crystal & case & functional & remark & result \\
\hline
Al(CH3)2 on Al/Ir-terminated IrAl(110) with 7.8 preadsorbed CH3 per nm² & periodic surface cell of 1.02 square nanometres & r²SCAN+rVV10//rev-vdW-DF2 & the same calculation in rev-vdW-DF2 missed its lab check on clean surfaces; an adsorbed state may be short-lived & formation energy relative to Al(s), CH4(g) and H2(g) 0.90 eV; shift in adsorption energy vs. the clean surface (positive if weaker) 1.54 eV \\
near-interfacial H_i defect in the Al2O3-on-4H-SiC(0001) structure & 2.4 Å into the amorphous Al2O3 from interface 2, the C face, (000-1), of 4H-SiC against Al2O3, bonded to 1 O at charge +1, bonded to 2 Al at charge -1, Fermi level at the VBM of 4H-SiC, against H2 molecules & r²SCAN & one site in one model; the H stays a proton, with its electrons on the stack's own atoms; not checked against measurements & ΔE_f, charge state 0 2.55 eV \\
CCCHCC* on Al/Ru-terminated RuAl(110) & - & optB88-vdW//rev-vdW-DF2 & the same calculation in rev-vdW-DF2 missed its lab check & ΔE_f [CH4(g)/H2(g) reference] 6.89 eV \\
oxygen vacancy (V_O) in amorphous indium aluminum zinc oxide with In:Al:Zn = 3:1:2 & O coordination 2 In + 1 Zn, mean of 3 sites, Fermi level at E_C, versus ½O2 & HSE & a learned potential made the glass; not checked against measurements; some of its traps are shallow in r2SCAN, and may ionise in a larger cell & ΔE_f (charge 0) 3.03 eV \\
interstitial Cl in amorphous In-Ga-Zn oxide (In:Ga:Zn = 1:1:2) & at a site where it rests at charge -1 as a chloride ion, with Cl bonded to Zn at 2.42 Å, Ga at 2.54 Å, Zn at 2.61 Å, Fermi level at the conduction band minimum, against ½Cl2 & HISS & a learned potential made the glass; not checked against measurements; one site in one model; includes a lasting rearrangement of the glass & ΔE_f (charge -1) -1.47 eV \\
hydrogen interstitial close to the amorphous Al2O3/amorphous SiO2 interface & 4.3 Å from interface 2 in a-SiO2, bonded to 1 O for q = +1 and to 1 Si for q = -1, E_F at the VBM of a-Al2O3, relative to H2 molecules & HSE & one site in one model; its depth differs with its charge; not checked against measurements & ΔE_f, charge state +1 -2.66 eV \\
AlI2 adsorbed on Al/Cu-terminated θ-CuAl2(101) & - & RPBE//rev-vdW-DF2 & the same calculation in rev-vdW-DF2 missed its lab check & formation energy relative to Al(s), HI(g) and H2(g) -2.39 eV \\
Rh(CH3C(O)CHC(CH2)O)(CO)2 adsorbed on a (100)-oriented rhodium substrate & - & rev-vdW-DF2 & this method missed its lab check & formation energy referenced to solid Rh and gas-phase CH4, H2O and H2 6.02 eV \\